Calculated properties

Compound, Space group, System, Theory, Result, expt.
BaPaO3, Pm-3m, -, r²SCAN+rVV10, density 7.71 g/cm³; energy relative to the most stable decomposition products 62 meV atom⁻¹; E_coh per atom 7.01 eV/atom, -
Zr35Ti36IrAl36, R-3m, -, r2SCAN, density 5.08 g/cm³; energy relative to the most stable decomposition products 57 meV atom⁻¹; E_coh per atom 5.03 eV/atom; N(EF) 0.89 per eV per atom, -
Li3In, Fm-3m, -, r²SCAN+rVV10, density 3.10 g/cm³; energy relative to the most stable decomposition products 9 meV atom⁻¹; E_coh per atom 2.15 eV/atom; N(EF) 0.37 per eV per atom, -
AuCu3-type uranium trialuminide, -, spin-restricted, r2SCAN, density 7.04 g/cm³; E_coh per atom 4.14 eV/atom; N(EF) 1.774 per eV per atom, "UAl3 (AuCu3 type, Pm-3m): density = 6.7 g/cm³ (X-ray density)"
NiPdGe2, P2_1/m, -, r2SCAN, density 8.74 g/cm³; energy relative to the most stable decomposition products 16 meV atom⁻¹; E_coh per atom 4.45 eV/atom; N(EF) 0.35 per eV per atom, -
Ni2AlSi, P2_1, -, r2SCAN, density 6.25 g/cm³; energy relative to the most stable decomposition products 12 meV atom⁻¹; E_coh per atom 4.96 eV/atom; N(EF) 0.36 per eV per atom, -
pyrochlore Hg2Ni2OF6, -, -, r²SCAN+rVV10, density 7.88 g/cm³; energy relative to the most stable decomposition products -45 meV atom⁻¹; E_coh per atom 3.60 eV/atom, -
Ca2ZrO4, Pbca, -, r2SCAN, density 4.01 g/cm³; energy relative to the most stable decomposition products 43 meV atom⁻¹; E_coh per atom 6.48 eV/atom, -